DFT results

S1 Se1 Zr3 (Cmcm, No. 63); HSE06+D3(BJ); mixing enthalpy with respect to I4/mmm Zr$_{3}$Se$_{2}$ and I4/mmm Zr$_{3}$S$_{2}$ 17.70 meV/atom
S3 Se1 Zr6 (Amm2, No. 38); HSE06+D3(BJ); mixing enthalpy with respect to I4/mmm Zr$_{3}$Se$_{2}$ and I4/mmm Zr$_{3}$S$_{2}$ 13.39 meV/atom